First-principles data

DD-PBE0 on HSE06 geometries run on alpha-quartz GeO₂ (space group P3₁21, trigonal), F substitutional on O next to a Hf substitutional on Ge (F_O–Hf_Ge), charge 0, spin 1/2, about C1 symmetry, nucleus: Ge with 3 O at 1.75 to 1.77 Å, with the most spin (remark: this charge is never the stable one; the sign means little, as η is near 1) finished: quadrupole coupling eQVzz/h of ⁷³Ge = 16.2 MHz